r2SCAN+rVV10 predicts that SnMgSTe (space group R3m, #160) ((0001) plane strained biaxially by -0.5%) has an E(ε) − E(0) of 0.337 meV/atom and an average in-plane stress (tensile positive) of -0.435 GPa.

PBE predicts that HfZrO4 (space group P-4m2) (-1.5% uniaxial strain along [001], other dimensions held) has an E(ε) − E(0) of 2.455 meV/atom and an applied uniaxial stress (σ > 0 for tension) of -4.457 GPa.

EAM (force field) gives L10 NiFe (space group P4/mmm) (-0.5% biaxial strain in the (001) plane) an E(ε) − E(0) of 0.288 meV/atom and an average in-plane stress (tensile positive) of -0.912 GPa.

PBEsol predicts that SnSiO4 (space group P2) (+1.5% uniaxial strain along [010]) has an E(ε) − E(0) of 0.102 meV/atom and an applied uniaxial stress (σ > 0 for tension) of 0.456 GPa.

GFN1-xTB (tight binding) gives SnGe (space group C2/m, #12) (under biaxial strain of +4.5% in the (010) plane, other dimensions fixed) an E(ε) − E(0) of 73.69 meV/atom and an average in-plane stress (tensile positive) of 11.56 GPa.

BLYP predicts that MgCd$_2$SeTe$_2$ (space group P3m1, #156) (uniaxial [1$\bar{1}$00] strain of -0.8%) has an E(ε) − E(0) of 0.301 meV/atom and an applied uniaxial stress (σ > 0 for tension) of -0.318 GPa.

PBE+D3(BJ) predicts that Ca$_2$H$_2$ClBr (space group P4mm, #99) ((001) plane strained biaxially by -2%) has an E(ε) − E(0) of 3.084 meV/atom and an average in-plane stress (tensile positive) of -1.406 GPa.

PET-OMat-S (machine-learned potential) predicts that GeSi$_5$N$_8$ (space group Pm, #6) ((001) plane strained biaxially by -1%) has an E(ε) − E(0) of 2.997 meV/atom and an average in-plane stress (tensile positive) of -4.415 GPa.

PBEsol predicts that CdHg$_3$Te$_4$ (space group P$\bar{4}$m2, #115) ([100]–[001] shear strain: +3%) has an E(ε) − E(0) of 1.690 meV/atom and a shear component of the stress tensor of 0.566 GPa.

MACE-MPA-0+D3(BJ) (machine-learned potential) gives Na3SbS4 (space group I-43m) (+1% uniaxial strain along [111]) an E(ε) − E(0) of 0.100 meV/atom and an applied uniaxial stress (σ > 0 for tension) of 0.131 GPa.

MACE-MPA-0 (machine-learned potential) gives PrMnCo (space group Ima2) (-1.2% biaxial strain in the (001) plane) (remark: doubtful: it relaxed to a cell whose proportions differ from the given one's by over 8%) an E(ε) − E(0) of 1.466 meV/atom and an average in-plane stress (tensile positive) of -1.124 GPa.

PET-MAD-S 1.6 (machine-learned potential) gives hcp lanthanum (uniaxial [11$\bar{2}$0] strain of -1.2%) (remark: doubtful: it relaxed to a cell whose proportions differ from the given one's by over 8%) an E(ε) − E(0) of 0.566 meV/atom and an applied uniaxial stress (σ > 0 for tension) of -0.435 GPa.

PBE+D3(BJ) gives stannite copper zinc germanium selenide (space group I$\bar{4}$2m, #121) ((001) plane strained biaxially by +3%) an E(ε) − E(0) of 8.074 meV/atom and an average in-plane stress (tensile positive) of 1.920 GPa.

r²SCAN gives LiCuTi$_4$S$_8$ (space group F$\bar{4}$3m, #216) (uniaxial [111] strain of -1%) an E(ε) − E(0) of 0.565 meV/atom and an applied uniaxial stress (σ > 0 for tension) of -1.010 GPa.

PBE predicts that Cs$_2$PbO$_3$ (space group Cmc2$_1$, #36) (under uniaxial strain of +2% in the [001] direction, other dimensions fixed) has an E(ε) − E(0) of 2.226 meV/atom and an applied uniaxial stress (σ > 0 for tension) of 1.627 GPa.

SevenNet-0 (machine-learned potential) gives MnGa$_4$ (space group Im$\bar{3}$m, #229) (uniaxial [111] strain of +1.5%) an E(ε) − E(0) of 0.991 meV/atom and an applied uniaxial stress (σ > 0 for tension) of 1.203 GPa.

CHGNet 0.3.0+D3(BJ) (machine-learned potential) gives W$_3$MoS$_8$ (space group P$\bar{6}$m2, #187) (under uniaxial strain of +1% in the [1$\bar{1}$00] direction, other dimensions fixed) an E(ε) − E(0) of 0.866 meV/atom and an applied uniaxial stress (σ > 0 for tension) of 1.526 GPa.

PBEsol gives an atomically thin sheet of Mn$_2$AsPS$_6$ (isotropic in-plane strain of +1.5%) (remark: doubtful) an E(ε) − E(0) of 3.839 meV/atom and a mean in-plane stress (σ$_{xx}$ + σ$_{yy}$)/2 (negative in compression) of 1.523 N/m.

vdW-DF-cx predicts that CdZnSe$_2$ (space group R3m, #160) ((0001) plane strained biaxially by +1%) has an E(ε) − E(0) of 1.500 meV/atom and an average in-plane stress (tensile positive) of 0.945 GPa.

r²SCAN gives Pb$_3$CdSn$_2$S$_6$ (space group Cmmm, #65) (under biaxial strain of +1.5% in the (100) plane, other dimensions fixed) an E(ε) − E(0) of 4.621 meV/atom and an average in-plane stress (tensile positive) of 1.960 GPa.

MACE-MPA-0 (machine-learned potential) predicts that Zn$_2$SO (space group Cm, #8) ([001]–[100] shear strain: +4.5%) has an E(ε) − E(0) of 2.854 meV/atom and a shear component of the stress tensor of 1.269 GPa.

PET-OMat-S (machine-learned potential) gives ZnInGaTe4 (space group C2) (+3% biaxial strain in the (001) plane, other dimensions held) an E(ε) − E(0) of 11.75 meV/atom and an average in-plane stress (tensile positive) of 1.725 GPa.

CHGNet 0.3.0 (machine-learned potential) predicts that PtHgIn (space group P3m1, #156) ((0001) plane strained biaxially by -3.6%) has an E(ε) − E(0) of 7.331 meV/atom and an average in-plane stress (tensile positive) of -1.435 GPa.

r²SCAN predicts that Ge3Si (space group P-4m2) (-1% biaxial strain in the (100) plane) has an E(ε) − E(0) of 2.593 meV/atom and an average in-plane stress (tensile positive) of -1.909 GPa.

PET-MAD-S 1.6 (machine-learned potential) gives CuGaS2 (space group P3m1) (-3% biaxial strain in the (0001) plane) an E(ε) − E(0) of 17.40 meV/atom and an average in-plane stress (tensile positive) of -5.029 GPa.

PBE+D3(BJ) gives lithium hydroxide (LiOH) (space group P4/nmm, #129) (uniaxial [110] strain of -0.8%) an E(ε) − E(0) of 0.208 meV/atom and an applied uniaxial stress (σ > 0 for tension) of -0.642 GPa.

vdW-DF-C09 predicts that MgZn$_2$S$_2$Se (space group P3m1, #156) (under biaxial strain of +3% in the (0001) plane, other dimensions fixed) has an E(ε) − E(0) of 17.39 meV/atom and an average in-plane stress (tensile positive) of 3.867 GPa.

EAM (force field) predicts that CoPt$_3$Cu$_2$ (space group P3m1, #156) ((11$\bar{2}$0) plane strained biaxially by -3%) has an E(ε) − E(0) of 19.95 meV/atom and an average in-plane stress (tensile positive) of -8.114 GPa.

PET-MAD-S 1.6 (machine-learned potential) gives Al8P2As3Sb3 (space group P3m1) (-1.2% uniaxial strain along [0001]) an E(ε) − E(0) of 1.429 meV/atom and an applied uniaxial stress (σ > 0 for tension) of -1.528 GPa.

PET-MAD-S 1.6 (machine-learned potential) predicts that w-boron nitride (space group P6$_3$mc, #186) (under biaxial strain of +3% in the (0001) plane, other dimensions fixed) has an E(ε) − E(0) of 31.69 meV/atom and an average in-plane stress (tensile positive) of 27.02 GPa.

PBEsol predicts that rhombohedral lanthanum aluminate (space group R$\bar{3}$c, #167) ((0001) plane strained biaxially by +1%) has an E(ε) − E(0) of 2.659 meV/atom and an average in-plane stress (tensile positive) of 4.238 GPa.

PET-OMat-S (machine-learned potential) gives TiNbSi$_4$ (space group Amm2, #38) (uniaxial [001] strain of -1.5%) an E(ε) − E(0) of 1.807 meV/atom and an applied uniaxial stress (σ > 0 for tension) of -2.646 GPa.